LDA on r²SCAN+rVV10 geometries gives a free-standing (101) film of 8 cation layers cut from polar orthorhombic (Pca21) HfO2 (polar axis c, with 1 × (O added as a peroxide) on each face per 36 Å² cell) (remark: not checked against measurements; includes the effect of the field from its faces' net charge; the bare film is only metastable; it may have no barrier to the lower form; only metastable) an energy change from the bare film (per O added as a peroxide, taking up O2, negative if favorable) of -0.808 eV.
r²SCAN on r²SCAN+rVV10 geometries predicts that a free-standing (110) film of 6 cation layers cut from tetragonal (P42/nmc) Hf0.5Zr0.5O2 (indexed on a 3.6 × 3.6 × 5.2 Å cell, Hf and Zr in alternate planes, with 1 × (O replaced by 2 Cl) on each face per 26 Å² cell) (remark: not checked against measurements; the film left that phase as it relaxed, and what it became depends on the search; the bare film is only metastable) has an energy change from the bare film (per O replaced by 2 Cl, taking up HCl and giving off H2O, negative if favorable) of -1.896 eV.